{"formula": "CaH4S2Br2", "sg": "C2/m, no. 12", "xc": "B3LYP", "volume [Å³ per atom]": 25.8}
{"formula": "D022 niobium trialuminide", "xc": "r2SCAN meta-GGA", "volume [Å³ per atom]": 15.8}